First-principles data

| Compound | Symmetry | Case | Theory | Remark | Result |
|---|---|---|---|---|---|
| a free-standing (001) film of 6 cation layers cut from polar orthorhombic (Pca21) HfO2 | - | polar axis c, at +3% biaxial strain, bare, faces named by its polarization as cut | r2SCAN+rVV10 | this method missed its lab check; the film left that phase as it relaxed, and what it became depends on the search | deviation of the cation interplanar spacing d_1,2 from its bulk value (planes indexed from the surface with positive polarization charge) -12.2 %; deviation of the cation interplanar spacing d_2,3 from its bulk value (planes indexed from the surface with positive polarization charge) 11.9 %; deviation of the cation interplanar spacing d_3,4 from its bulk value (planes indexed from the surface with positive polarization charge) -10.3 %; deviation of the cation interplanar spacing d_4,5 from its bulk value (planes indexed from the surface with positive polarization charge) 11.9 %; deviation of the cation interplanar spacing d_5,6 from its bulk value (planes indexed from the surface with positive polarization charge) -12.2 % |
| gas-phase DEA channel Rh(OAc)2 + e⁻ → Rh(OAc) + OAc⁻ | - | - | B2GP-PLYP-D3(BJ)//ωB97X-D3(BJ) | not checked against measurements | E_th (thermochemical, 0 K) 0.80 eV |
| antipolar Pbca ZrO2 with a cation-site Ge fraction of 6.25% and an uncompensated O-site vacancy fraction of 3.12% | - | unstressed, disorder represented by a single Zr30Ge2O62 quasirandom cell | HSE06 on r2SCAN+rVV10 geometries | not checked against measurements | total energy relative to the ferroelectric orthorhombic phase (Pca21) 1.7 meV per formula unit |
| CCC adsorbed on Si-terminated NbSi2(10-12) | - | - | rev-vdW-DF2 | this method missed its lab check; the surface itself rearranges | ΔE_f [CH4(g)/H2(g) reference] 4.20 eV |
| SiH4 precursor or reactant on an unpassivated β-Si3N4(0001) surface | - | intact molecule, surface coverage 0.67 nm^-2 | RPBE-D3//r2SCAN+rVV10 | not checked against measurements; the surface is metastable, as it has a lower form; at best metastable, as a reacted form is lower in r2SCAN+rVV10 | energy of adsorption, negative when adsorption is favorable -0.84 eV |
| oxygen vacancy in amorphous indium–gallium–zinc oxide (In:Ga:Zn atomic ratio 5:1:6) | - | 162-atom cell, configuration 4 | DD-PBE0 | a learned potential made the glass; not checked against measurements | long-range diffusion barrier relative to the most stable site, q = +2 1.27 eV |
| pristine cobalt (0001) substrate | - | surface Co atom (bonded to H and 9 Co, and to S of the adsorbate; 0.2 Å above the adsorbate-free surface's top heavy atom; one of 2 alike) beside reacted H2S (split into S (on Co) and 2 × H (on Co)), adsorbate coverage of 1.19 per nm² | PBEsol ΔSCF on r2SCAN+rVV10 geometries | other products may be lower; about the mean of a spin-split line | Co 2p3/2 binding energy shift relative to the substrate peak -0.11 eV |
| glassy InGaZnO4 | - | O atom (of a hydroxyl; neighbours Zn at 1.93 Å (which has 4 O), In at 2.13 Å (6 O), Zn at 2.17 Å (5 O); H at 0.979 Å; 0.98 Å from the defect) at interstitial H (charge +1; as a hydroxyl; nearest metals Zn at 2.2 Å, Zn at 2.4 Å, In at 2.5 Å, Ga at 2.7 Å and Ga at 2.8 Å) | r2SCAN ΔSCF | a learned potential made the glass; without the cell's charged background, about 0.2 eV higher per unit of positive charge | ΔBE(O 1s) relative to the O mean in the defect-free film 1.57 eV |
| rutile TiO2 | - | V_Ti center, charge 0, spin 1, about C1 symmetry, nucleus: Ti with 6 O at 1.75 to 2.41 Å, 3.12 Å from the atom with the most spin | r2SCAN on HSE06 geometries | the state is in doubt; in a test radical the isotropic part was over 25% off the all-electron value | isotropic HFCC of titanium-47 -0.18 MHz; A_dip(⁴⁷Ti) (A∥ = A_iso + 2A_dip) -0.69 MHz |
| reaction Al(CH3)* → Al* + CH3* on Al-terminated γ-TiAl(110) | - | - | harmonic transition-state theory on RPBE//rev-vdW-DF2 | may include the slab's own magnetism | lg(k_fwd/s⁻¹) at 200 °C -1.2; lg(k_fwd/s⁻¹) at 300 °C 1.1; lg(k_fwd/s⁻¹) at 400 °C 2.8; lg(k_rev/s⁻¹) at 300 °C, site-normalised, unit coverages 10.7 |
| diamond (C) | - | V_C center, charge -2, spin 1, about C3v symmetry, nucleus: C with 3 C at 1.49 to 1.50 Å, with the most spin, mean of 3 alike | HSE06 hybrid DFT | - | A(¹³C) principal value (smallest in magnitude) 111 MHz; intermediate-magnitude principal value of the ¹³C hyperfine tensor 111 MHz; largest-magnitude principal value of the ¹³C hyperfine tensor 195 MHz; core spin-polarisation contribution to the ¹³C Fermi contact term -30.9 MHz |
| amorphous In-Zn oxide (In:Zn = 1:3) | - | H atom (of a hydroxyl; nearest O at 0.976 and 2.03 Å; its O has Zn at 2.09 Å (which has 4 O), Zn at 2.13 Å (5 O), In at 2.19 Å (6 O)) at interstitial H (charge -1; as a hydroxyl; nearest metals Zn at 2.3 Å, Zn at 2.5 Å, Zn at 2.6 Å, In at 2.7 Å and Zn at 3.0 Å) | LAK on r2SCAN geometries | such values missed their lab check, which had only other elements; a learned potential made the glass; it may ionize in a larger cell; metals trap two of the electrons, and in HSE06 such forms are almost never as stable as charge +1 | electric quadrupole coupling constant C_Q of the ²H nucleus 0.269 MHz; quadrupole asymmetry parameter η 0.04 |
| ZnO | - | Nb_Zn center | HSE06 hybrid DFT | - | PL FWHM (300 K, hole capture, initial charge +2) 0.71 eV |
| aqueous-phase addition reaction [MoO4]²⁻ + C6H5NO2 → [MoO3(C6H4NO2)(OH)]²⁻ | - | ligand, in any protonation state: picolinate | ωB97M-V/SMD//B3LYP-D4 with no outer waters | not checked against measurements, and ωB97M-V/SMD's mean absolute error on binding constants is 8.1 log units | log K at 25 °C -1.8; standard reaction free energy ΔG° at 25 °C 10.0 kJ mol⁻¹ |
| amorphous SiBCN containing 8 atomic percent hydrogen (modeled as Si28B24N54C8H10) | - | one H2 molecule, lowest-energy site in one cell, centered 2.39 Å from the nearest atom of the pristine glass, shortest H–H contact 2.31 Å | PBE0-D3(BJ) on r2SCAN+rVV10 geometries | not checked against measurements; the glass is a bond-switching model; for the intact gas, which may also react with the glass | binding energy of the dissolved species in the host (free gas as zero, negative if bound) -0.20 eV |
| single copper adatom on copper (111) with titanium on a quarter of the top-layer lattice sites | - | - | transition-state theory on RPBE with r2SCAN+rVV10's prefactor | not checked against measurements; the added element's arrangement is assumed; the prefactor is assumed, and may be tenfold off | rate constant k_ex(25 °C) per path for exchange with a surface atom 530 s⁻¹; rate constant k_ex(100 °C) per path for exchange with a surface atom 48000 s⁻¹; rate constant k_ex(250 °C) per path for exchange with a surface atom 8e+06 s⁻¹; rate constant k_ex(400 °C) per path for exchange with a surface atom 1.4e+08 s⁻¹ |
| gaseous Co2(CO)8 | - | name: dicobalt octacarbonyl | ωB97M-V//ωB97X-D3(BJ) | not checked against measurements; the double hybrid and the other functionals disagree; spin-contaminated | AEA (anion rearranges) 2.01 eV |
| wurtzite BeO | #186 | Ta_Be center | DD-RSH-CAM | - | distance between Ta and its nearest neighbor O in the +3 charge state 1.83 Å; displacement of Ta from the lattice site in charge state +3 0.22 Å; distance between Ta and its nearest neighbor O in the +2 charge state 1.85 Å; displacement of Ta from the lattice site in charge state +2 0.26 Å; distance between Ta and its nearest neighbor O in the +1 charge state 1.94 Å; displacement of Ta from the lattice site in charge state +1 0.26 Å |
| one Re atom on defect-free freestanding single-layer 1H-NbS2 | - | - | rev-vdW-DF2 | not checked against measurements | energy barrier for passing through the monolayer from the landing site 2.60 eV |
| H2O adsorption on fluorinated rutile-phase GeO2(110) (5.6 F_t and 5.6 F_br per nm²) | - | intact molecule, surface coverage 0.93 nm^-2 | r2SCAN+rVV10 | not checked against measurements; depends on the slab's thickness | energy of adsorption, negative when adsorption is favorable -0.35 eV |
| the aqueous cleavage of the Si-H bond of SiH(GeH3)F-H (a cluster model of SiGe) by HF2⁻ | - | 3 further explicit waters, etchant at 1 mol/L, associative path | LC-ωPBE-D3(BJ)/SMD//B3LYP-D4 | this method missed its lab check | G_rel of the reactant complex (RC) at 25 °C, with the infinitely separated reactants set to zero 30.0 kJ mol⁻¹; G(adduct intermediate) − G(separated reactants) at 25 °C 11.7 kJ mol⁻¹; ΔG‡ of TS2 (Si–H scission with H transfer, 25 °C) measured from the separated reactants 64.3 kJ mol⁻¹; ΔG(separated reactants → product complex) at 25 °C -86.1 kJ mol⁻¹ |
| gas-phase dissociative ionization e⁻ + AuMe(C2H4) → AuMe⁺ + C2H4 + 2 e⁻ | - | - | B2GP-PLYP-D3(BJ)//ωB97X-D3(BJ) | not checked against measurements | E_th (thermochemical, 0 K) 10.69 eV |
| dissociation of adsorbed RuH(PF2)2(PF3) into adsorbed Ru(PF2)2(PF3) and H on Ru(0001) | - | - | harmonic transition-state theory on rev-vdW-DF2 | this method missed its lab check on barriers | lg(k_fwd/s⁻¹) at 200 °C 11.0; lg(k_fwd/s⁻¹) at 300 °C 11.4; lg(k_fwd/s⁻¹) at 400 °C 11.6 |
| amorphous Al2O3 surface with an OH density of 7.2 nm⁻² | - | reaction C2F3O2* + H2 → CF3COOH + H* at a full inhibitor layer of CF3COOH (bound by CF3COOH + OH* → C2O2F3* + H2O; 3.6 per nm²), supercell area 1.11 nm², p_gas = 10 Pa | transition-state theory on HSE06-D3(BJ)//r2SCAN+rVV10 | r2SCAN+rVV10 missed its lab check on layers' densities and losses; one patch of a glass that a learned potential made; the loss may only thin the layer; the slab has a lower form | log10 of the net rate per site in s⁻¹ at 150 °C, ignoring competing reactions -19.9; log10 of the net rate per site in s⁻¹ at 250 °C, ignoring competing reactions -15.6; log10 of the net rate per site in s⁻¹ at 350 °C, ignoring competing reactions -12.7; log10 of the net rate per site in s⁻¹ at 450 °C, ignoring competing reactions -10.5 |